Calculated properties

Ba2LaNdN2 [P4mm] | HSE12 (remark: doubtful: it includes the strain energy of another functional's geometry) | mixing energy relative to BaLaN and BaNdN in the P4/nmm structure -12.67 meV per atom